## substrate-free HfO2 film 6 cation layers thick, cut parallel to the (010) plane of the antipolar Pbca crystal, top and bottom surfaces each with 2 H2O added per 50 Å², Miller indices of the 10.0 × 5.2 × 5.0 Å cell
r2SCAN+rVV10 results
remark: this method missed its lab check
surface energy (mean of both faces, relative to the crystal and free H2O at 0 K): 0.60 J/m²
energy change from the bare film (per H2O taken up, negative if favorable): -2.557 eV